Calculations on Ba3VSe5 in Pnma (bands: r2scan, kelvin: 600) with r²SCAN+DMFT on the frontier bands at 600 K yield an instantaneous m_loc along one axis (DMFT, frontier bands) of 1 μ_B.